Ir growth on Ir(111) by thermal ALD, half-cycle A: IrH(CO)4, half-cycle B: N2H4, doses: 10 Pa for 2 s then 100 Pa for 10 s, with 5 s purges by a mean-field microkinetic model on rev-vdW-DF2 (worse than guessing on published processes) (remark: this model missed its lab check; the model has no sink for the precursor's carbon, so any that stays limits growth; unlimited, CVD-like growth from an endless supply of gas, with solid C favoured) => net Ir growth per cycle at 100 °C 4.4 atoms/nm², net Ir growth per cycle at 200 °C 1800 atoms/nm², net Ir growth per cycle at 300 °C 120000 atoms/nm²